Computed values

Compound, Space group, Theory, Result, experiment
ThCr2Si2-type Co2SrP2, -, r2SCAN, formation energy -0.84 eV per atom, -
hexagonal Pb2BaI6, P-62m, r2SCAN+rVV10, formation energy -1.10 eV per atom, -
tetragonal PbTl2Sc6Y3C3, P4/mmm, r2SCAN, volume 20.4 Å³ per atom, -
monoclinic Al12Sr8O21Te2, Cm, r2SCAN with independent particles and HSE06's gap, electronic permittivity by independent particles 3.41; spread of the onset of absorption between polarisations 1.36 eV; limiting solar efficiency of a film 500 nm thick 14.6 %; absorption coefficient at 589 nm 0.20 per μm, -
tetragonal HgTl2GeS4, I-42m, r2SCAN, density 6.62 g/cm³; energy above competing phases 18 meV/atom; cohesive energy 2.96 eV/atom, -
monoclinic lead cyanamide, C2/m, r2SCAN+rVV10, density 6.34 g/cm³; energy above competing phases 66 meV/atom; cohesive energy 5.06 eV/atom, PbCN2 (Pnma): density 6.6 g/cm³ (293 K)
KInCl4, Pnna, r2SCAN, "highest vibration at Γ, without the longitudinal shift 340 cm⁻¹; strongest Raman line between 120 and 400 cm⁻¹ 310 cm⁻¹; scattering efficiency of the strongest Raman line between 120 and 400 cm⁻¹ 121.2 10⁻⁹ per cm and steradian; scattering efficiency of all the Raman lines between 120 and 400 cm⁻¹, longitudinal ones aside 285.4 10⁻⁹ per cm and steradian; share of the strongest Raman line between 120 and 400 cm⁻¹ in the spectrum's area 24 %", -
BaRh2Al2, I4/mmm, PBE, calculated band gap 0.00 eV, -